First-principles data

SSc3Se in P2/m, no. 10 | DFT-r2SCAN | E_form -1.6 eV/atom
Nb5TiCN5 in P3m1 | DFT-HSE06 (remark: doubtful: it includes the strain energy of another functional's geometry) | E_form -1.1 eV/atom
ordered Hf0.5Ti0.5SnC2 in P3m1, no. 156 | r2SCAN+rVV10 | E_form 0.2 eV/atom
AuNiSn2 in P-3m1, no. 164 | DFT-HSE06 (remark: doubtful: it includes the strain energy of another functional's geometry) | E_form -0.2 eV/atom
CuAgCdSnS2Se2 in P1 | r2SCAN+D3(BJ) | E_form -0.5 eV/atom
Ag2AuZr in Pmm2, no. 25 | MS2 | E_form -0.2 eV/atom
ordered KTa0.5Nb0.5O3 in Imm2, no. 44 | MACE-MPA-0 (machine-learned potential) | E_form -2.7 eV/atom
ordered BaCa4Zn0.5Cd0.5 in I4/mmm, no. 139 | r2SCAN+SOC | E_form -0.1 eV/atom
Mn4ScTi in F-43m, no. 216 | mBEEF (remark: doubtful) | E_form 0.1 eV/atom
ordered K0.5Rb0.5AlS2 in Pm, no. 6 | WC | E_form -1.3 eV/atom
ordered Hf0.5Ti0.5Si2 in C2/m, no. 12 | r2SCAN+SOC (remark: doubtful: it includes the strain energy of another functional's geometry) | E_form -0.3 eV/atom
Ba3Mg2ZnCu6 in C2/m | PET-OMAD-S (machine-learned potential) | E_form 0.0 eV/atom